Calculated properties

With rev-vdW-DF2, we obtain for P at a subsurface interstitial site of Si-terminated ZrSi2(021) (lattice axes ordered c < a < b, 1.6 P/nm², most favourable site in the top 2.58 Å) (remark: a whole plane shifted sideways, so it may depend on the slab's size; metastable, as a structure with a displaced host atom lies over 1 eV lower) a largest displacement of a host atom of 1.10 Å and a strain energy of the host lattice of 3.08 eV.